First-principles data

At the HSE06 at r2SCAN's lattice level, the gold-fluorine pair (Au_{Si}–Fᵢ) in elemental silicon (Si) (charge -1, C1 but nearly Cs symmetry, local vibrational mode: the only one, mainly a stretch of Si-F) shows a harmonic frequency calculated in the 64-atom host supercell with one k-point of 801 cm^-1.

At the rev-vdW-DF2 level, the band of the scissor of NH2 bonded to Hf and Si (mixed with the scissor of NH2 bonded to Si; 2 modes per cell) at the reacting site after the step N-H* + HfCl4 → N-HfCl3* + HCl on α-cristobalite SiO₂(101) at a coverage of 4.9 NH₂ nm⁻² (lateral cell size 1.6 nm²) (remark: such values missed their lab check in r2SCAN+rVV10; one of several forms of this termination; the product may have lower forms) shows an ω_harm (intensity-weighted mean) of 1524 cm^-1.